Compound & Space group & System & Method & Theoretical largest Eg near the Fermi energy [eV] & Theoretical energy gap between occupied and unoccupied states [eV] & Total spin magnetic moment of the cell [μB] & Largest local spin magnetic moment μ_spin [μB] & measured \\
\hline
high-pressure clinoenstatite (MgSiO3) & C2/c & C substituting for O (4-fold site), 8.33% C & HSE06 hybrid DFT & 3.214 & 3.214 & 2 & 0.969 & undoped MgSiO3 (enstatite, Pbca): band gap = 8.8 eV (300 K, normal-incidence specular reflectance) \\